When a 2D slab of Ge2BiSb3Te8 (both in-plane lattice constants changed by +0.75%) is calculated with PBE0@PBE (remark: doubtful), the ionization potential is 5.13 eV. When a 2D slab of SnHf2S6 (with the lattice vectors of Hf2TiS6) is calculated with rev-vdW-DF2, the ionization potential is 6.41 eV. When a sheet of Ga4N3Cl3 is calculated with GGA-PBEsol (remark: doubtful), the ionization potential is 6.59 eV. When a 2D slab of molybdenum(IV) telluride is calculated with DFT-LDA, the ionization potential is 5.10 eV. We ran r²SCAN on a 2D slab of aluminium monoselenide (uniaxial Δa/a0 = -0.75%, with a the shortest lattice vector) and found that its ionization potential is 5.34 eV. When a 2D slab of tin(II) sulfate (both in-plane lattice constants changed by +1%) is calculated with GGA-PBEsol, the ionization potential is 7.94 eV. We ran GGA-PBE on a 2D slab of WSSe (remark: doubtful) and found that its ionization potential is 5.06 eV. We ran HSE06@PBE on a 2D slab of indium(II) telluride and found that its ionization potential is 5.74 eV. We ran GGA-PBEsol on a 2D slab of magnesium scandium selenide and found that its ionization potential is 5.62 eV. When a sheet of ScSbSeTe2 (+1.2% biaxial strain in its plane) is calculated with HSE (remark: doubtful), the ionization potential is 6.17 eV. We ran GGA-PBE on a 2D slab of BiSbSe3 (both in-plane lattice constants changed by +4.8%) and found that its ionization potential is 5.93 eV. We ran r²SCAN on a sheet of MnS2 (remark: not the ground state; doubtful) and found that its ionization potential is 6.02 eV. When a 2D slab of InBiSb4Te9 is calculated with HSE06@PBE (remark: doubtful: the k-points may have missed a band edge, or a crossing of bands), the ionization potential is 5.14 eV. When a 2D slab of SnGeS4 is calculated with GGA-PBEsol, the ionization potential is 6.47 eV. When a sheet of PbTiO3 is calculated with r2SCAN+rVV10 (remark: doubtful), the ionization potential is 5.12 eV. We ran HSE on a 2D slab of GeSSe (both in-plane lattice constants changed by +3%) (remark: doubtful) and found that its ionization potential is 6.80 eV.